Relaxed structures from a DFT study of Zn at the Σ9 (114)[1-10] symmetric tilt grain boundary in bcc W

They can include metastable forms and reference structures, such as a clean host or a free molecule. Learned potentials proposed many of the starting structures, and made any amorphous part.

A bicrystal and its third vector (W135Zn), relaxed in r2SCAN:
136
Lattice="8.9633 0 0 0 9.507 0.0043 0 0.0118 26.0154" pbc="T T T"
W 3.361 2.422 0.056
W 7.843 2.415 0.054
W 1.12 7.169 0.055
W 5.602 7.169 0.055
W 1.122 4.503 0.333
W 5.6 4.503 0.333
W 3.361 9.259 0.329
W 7.843 9.26 0.342
W 1.121 1.887 1.448
W 5.602 1.887 1.448
W 3.361 6.638 1.447
W 7.843 6.639 1.446
W 3.361 4.044 2.119
W 7.843 4.043 2.115
W 1.121 8.795 2.116
W 5.601 8.795 2.116
W 3.361 1.347 2.862
W 7.843 1.347 2.86
W 1.122 6.102 2.865
W 5.6 6.102 2.865
W 1.119 3.481 3.603
W 5.603 3.481 3.603
W 3.361 8.235 3.603
W 7.843 8.233 3.601
W 1.121 0.819 4.366
W 5.601 0.819 4.366
W 3.361 5.573 4.368
W 7.843 5.573 4.363
W 3.361 2.946 5.095
W 7.843 2.942 5.092
W 1.122 7.696 5.093
W 5.6 7.696 5.093
W 3.361 0.305 5.843
W 7.843 0.304 5.839
W 1.12 5.057 5.846
W 5.602 5.057 5.846
W 1.123 2.419 6.596
W 5.599 2.419 6.596
W 3.361 7.174 6.597
W 7.843 7.173 6.593
W 7.843 4.529 7.334
W 1.122 9.286 7.345
W 5.601 9.286 7.345
W 3.361 4.528 7.354
W 3.361 1.901 8.084
W 7.843 1.9 8.077
W 1.121 6.648 8.081
W 5.601 6.648 8.081
W 1.124 4.017 8.825
W 5.599 4.017 8.825
W 3.361 8.775 8.819
W 7.843 8.772 8.802
W 1.123 1.352 9.59
W 5.599 1.352 9.59
W 3.361 6.105 9.593
W 7.843 6.11 9.578
W 7.843 3.502 10.321
W 1.117 8.244 10.341
W 5.605 8.244 10.341
W 3.361 3.475 10.38
W 3.361 0.8 11.037
W 7.843 0.782 11
W 1.124 5.534 11.04
W 5.599 5.534 11.04
W 1.11 2.946 11.736
W 5.613 2.946 11.736
W 3.361 7.741 11.727
W 7.843 7.725 11.705
Zn 3.361 2.426 13.055
W 7.843 2.368 13.062
W 1.121 7.12 13.068
W 5.601 7.12 13.068
W 3.361 5.103 13.177
W 7.843 5.044 13.337
W 1.198 0.329 13.373
W 5.525 0.329 13.373
W 1.122 2.869 14.419
W 5.6 2.869 14.418
W 7.843 7.662 14.434
W 3.361 7.651 14.451
W 3.361 0.746 15.056
W 7.843 0.744 15.109
W 1.121 5.489 15.089
W 5.601 5.489 15.089
W 3.361 3.426 15.777
W 1.12 8.192 15.838
W 5.602 8.192 15.838
W 7.843 3.438 15.851
W 1.123 1.302 16.584
W 5.599 1.302 16.584
W 3.361 6.051 16.581
W 7.843 6.053 16.574
W 1.122 3.96 17.335
W 5.6 3.96 17.335
W 3.361 8.709 17.352
W 7.843 8.713 17.353
W 3.361 1.841 18.059
W 7.843 1.839 18.069
W 1.121 6.586 18.072
W 5.601 6.586 18.072
W 3.361 4.471 18.803
W 7.843 4.475 18.822
W 1.121 9.232 18.816
W 5.601 9.232 18.816
W 1.121 2.364 19.573
W 5.601 2.364 19.573
W 3.361 7.113 19.573
W 7.843 7.116 19.571
W 3.361 0.251 20.318
W 7.843 0.252 20.32
W 1.119 5.003 20.317
W 5.603 5.003 20.317
W 3.361 2.884 21.053
W 7.843 2.881 21.055
W 1.12 7.637 21.056
W 5.602 7.637 21.056
W 1.121 0.761 21.794
W 5.601 0.761 21.794
W 3.361 5.516 21.791
W 7.843 5.514 21.795
W 1.119 3.425 22.563
W 5.603 3.425 22.563
W 3.361 8.179 22.56
W 7.843 8.178 22.559
W 3.361 1.291 23.322
W 7.843 1.289 23.324
W 1.122 6.045 23.32
W 5.6 6.045 23.32
W 3.361 4.001 24
W 7.843 3.998 23.999
W 1.121 8.753 24.002
W 5.601 8.753 24.002
W 1.121 1.826 24.712
W 5.601 1.826 24.712
W 3.361 6.577 24.711
W 7.843 6.579 24.71

A bicrystal and its third vector (W67Zn), relaxed in r2SCAN:
68
Lattice="6.7224 -4.7535 -0.0059 2.2408 4.7535 0.0034 -0.007 0.0222 25.9311" pbc="T T T"
W 5.6 -2.34 0.049
W 3.362 2.416 0.056
W 3.362 -0.252 0.336
W 7.841 -0.255 0.337
W 1.12 1.886 1.448
W 5.602 1.882 1.448
W 1.122 -0.714 2.115
W 5.602 -0.715 2.114
W 5.603 -3.41 2.86
W 3.362 1.346 2.865
W 3.362 -1.276 3.602
W 7.843 -1.277 3.599
W 1.122 0.815 4.366
W 5.602 0.817 4.365
W 5.603 -1.816 5.089
W 3.362 2.939 5.097
W 3.362 0.3 5.846
W 7.844 0.3 5.845
W 3.359 -2.335 6.593
W 7.847 -2.339 6.591
W 5.602 -0.225 7.331
W 1.124 -0.226 7.351
W 5.602 -2.862 8.077
W 3.364 1.893 8.092
W 3.36 -0.736 8.818
W 7.846 -0.747 8.807
W 1.126 1.341 9.597
W 5.601 1.348 9.584
W 5.604 -1.254 10.301
W 3.364 3.468 10.361
W 7.851 0.78 11.013
W 3.36 0.795 11.098
W 3.371 -1.784 11.705
W 7.834 -1.793 11.715
W 5.594 -2.361 13.025
Zn 3.357 2.511 13.026
W 1.205 0.423 13.114
W 5.517 0.363 13.288
W 3.352 -1.856 14.355
W 7.828 -1.844 14.356
W 3.348 0.768 14.952
W 7.835 0.757 15.031
W 3.351 3.448 15.705
W 5.586 -1.288 15.77
W 1.111 1.318 16.495
W 5.586 1.315 16.504
W 3.345 -0.777 17.257
W 7.832 -0.778 17.262
W 5.59 -2.9 17.985
W 3.349 1.855 17.98
W 1.109 -0.26 18.717
W 5.587 -0.257 18.734
W 1.109 2.382 19.49
W 5.586 2.384 19.49
W 3.349 0.271 20.232
W 7.828 0.27 20.234
W 5.587 -1.852 20.965
W 3.347 2.903 20.97
W 1.107 0.78 21.708
W 5.587 0.781 21.711
W 3.348 -1.309 22.473
W 7.828 -1.309 22.473
W 5.589 -3.445 23.237
W 3.347 1.311 23.237
W 1.106 -0.734 23.912
W 5.588 -0.735 23.911
W 1.106 1.845 24.629
W 5.587 1.845 24.627

A bicrystal and its third vector (W33Zn), relaxed in r2SCAN:
34
Lattice="4.4816 0 0 -2.2408 4.7535 -0.0041 0.0001 -0.0226 25.7941" pbc="T T T"
W -1.121 2.41 0.054
W 1.12 4.496 0.352
W 1.12 1.883 1.449
W -1.121 4.035 2.117
W 3.361 1.338 2.863
W 1.12 3.471 3.605
W 1.12 0.808 4.368
W -1.121 2.932 5.094
W 3.361 0.294 5.842
W 1.12 2.41 6.595
W -1.121 4.52 7.351
W 3.361 1.884 8.086
W 1.12 4.008 8.81
W 1.12 1.334 9.593
W -1.121 3.473 10.332
W 3.361 0.803 11.057
W 1.12 3.019 11.684
Zn -1.121 2.513 12.964
W 1.12 0.44 13.071
W 1.12 2.821 14.257
W 3.361 0.685 14.823
W -1.121 3.354 15.61
W 1.12 1.219 16.367
W 1.12 3.887 17.132
W 3.361 1.76 17.847
W -1.121 4.403 18.588
W 1.12 2.293 19.356
W 3.361 0.179 20.097
W -1.121 2.808 20.832
W 1.12 0.686 21.571
W 1.12 3.35 22.343
W 3.361 1.216 23.104
W -1.121 3.924 23.776
W 1.12 1.751 24.491
